formula & space group & case & functional & remark & energy of substitution [eV] \\
\hline
LaP2 & Cc & Ba substituting for La (site 3 of 4), 1 in 8 & r²SCAN+D4 & doubtful: it includes the strain energy of another functional's geometry & 2.10 \\
4H(b)-TaSe2 & - & substitutional S on the Se site (SSe) (site 2 of 2), 1 in 32 & MACE-MPA-0 (machine-learned potential) & doubtful: it includes the strain energy of another functional's geometry & -0.22 \\
YAuAl & Pnma & Ga substituting for Au, 1 in 8 & MS0 & doubtful: it includes the strain energy of another functional's geometry & 1.01 \\
Al3Pd2PtZr3 & P31m & substitutional Cu on the Pd site (CuPd), 1 in 6 & r²SCAN+rVV10 & - & 0.89 \\
ScCaSe2 & P4/mmm & substitutional Hf on the Ca site (HfCa), 1 in 8 & r²SCAN+SOC & - & 2.51 \\
AuF2 & Cmce & Zn substituting for Au, 1 in 8 & r²SCAN+D3(BJ) & doubtful: the cells may differ in a second way, such as a distortion that only some of them made, so their differences needn't come from the stated change & -4.08 \\
NiZr2Ge2 & C2/m & substitutional Co on the Ni site (CoNi), 1 in 6 & r²SCAN & - & 0.42 \\
fergusonite NbLaO4 & - & substitutional Lu on the Nb site (LuNb), 1 in 4 & r²SCAN+rVV10 & - & 3.71 \\
LaBaTe2 & P4/mmm & substitutional S on the Te site (STe) (next to 4 Ba and 2 La), 1 in 16 & LDA & doubtful: it includes the strain energy of another functional's geometry & -0.86 \\
Ruddlesden-Popper ZrBa2O4 & - & substitutional C on the O site (CO) (next to 2 Zr), 1 in 20 & r²SCAN+D3(BJ)-ATM & - & 9.08 \\
Pt5Fe & P-62m & substitutional Ni on the Fe site (NiFe), 1 in 6 & PET-OMat-S (machine-learned potential) & - & 0.63 \\
BiAl2Pd9 & P4/mmm & substitutional Sn on the Bi site (SnBi), 1 in 4 & PET-OMAD-S (machine-learned potential) & - & -1.06 \\
SnTi3C & C2/m & substitutional W on the Ti site (WTi) (site 2 of 2), 1 in 18 & r²SCAN & - & 1.72 \\
Pd2Ca3 & R-3 & substitutional Hf on the Ca site (HfCa) (14-fold site), 1 in 18 & HSE06 & - & 0.37 \\
Bi3Se4 & R-3m & substitutional I on the Se site (ISe) (6-fold site), 1 in 16 & optB88-vdW & doubtful: it includes the strain energy of another functional's geometry & 0.51 \\
BiYO3 & C2/c & substitutional Sn on the Bi site (SnBi), 1 in 8 & PBEsol & - & 0.36 \\
NiWO4 & P2/c & Gd substituting for W, 1 in 4 & PBEsol & not the ground state; doubtful & 0.08 \\
AlPd3Sc2 & P-3m1 & substitutional In on the Al site (InAl), 1 in 8 & HSE06 & - & 0.25 \\
Ag3PO4 & R3c & substitutional Ge on the P site (GeP), 1 in 8 & r²SCAN+rVV10 & - & 3.76 \\
RhScAs & P31m & substitutional Si on the As site (SiAs) (next to 6 Rh and 3 Sc), 1 in 9 & HSE06 & - & -0.61 \\
TiCu2Al & Fm-3m & Hg substituting for Al, 1 in 8 & HSE06 & doubtful: it includes the strain energy of another functional's geometry & 0.97 \\
NiCN2 & Cmcm & As substituting for N, 1 in 16 & vdW-DF-C09 & doubtful: it includes the strain energy of another functional's geometry & 3.35 \\
InAlAsSb & P3m1 & Pb substituting for In (next to 1 As and 3 Sb), 1 in 8 & PBEsol & - & 1.02 \\
D022 Al3V & I4/mmm & substitutional Sc on the vanadium site (Sc_V), 1 in 9 & HSE06 & - & 0.76 \\